Calculated properties

Y2Pt6P in C2/m, neutral P interstitial, 36-atom cell
functional: HISS
DOS within ~0.4 eV of E_F: 0.305 states/eV per atom